## β-Si₃N₄(0001) with 6.0 NH₂/nm² and 6.0 NH/nm², band of the Si-N stretch of NH2 bonded to Si (2 modes per cell) at the reacting site after the step N-H* + Si(nPr)Cl3 → N-Si(nPr)Cl2* + HCl, cell covering 1.5 square nanometres
PBEsol results
remark: not checked against measurements; the product may have lower forms
per-cell infrared absorption intensity for light polarized normal to the surface: 26 km/mol

## hydroxylated (101) face of α-cristobalite SiO₂ with 4.9 OH nm⁻² present as single silanols, band of the Si-O stretch of OH bonded to Si (mixed with the bend of OH bonded to Si; motion of the slab's own bonds; 9 modes per cell) at the reacting site before the step O-H* + Hf(OMe)4 → O-Hf(OMe)3* + MeOH, cell covering 1.6 square nanometres
r2SCAN+rVV10 results
remark: not checked against measurements
per-cell infrared absorption intensity for light polarized normal to the surface: 730 km/mol